{"formula": "Ru2Pt3", "sg": "R-3m", "case": "(10-11) surface plane, 9.4-Å-thick slab", "xc": "DFT-PBEsol", "calculated band gap [eV]": 0.00}
{"formula": "SrS3", "sg": "Aea2", "case": "(010) surface plane, 12.1-Å-thick slab", "xc": "DFT-PBEsol", "calculated band gap [eV]": 1.17}
{"formula": "MgNi2Si2", "case": "(100) film, about 11 Å thick (on the ordered crystal's own axes)", "xc": "hybrid DFT (HSE06)", "calculated band gap [eV]": 0.00}
{"formula": "FrInO2", "sg": "I-42d", "case": "(110) surface plane, 11.2-Å-thick slab", "xc": "hybrid DFT (HSE06)", "calculated band gap [eV]": 2.77}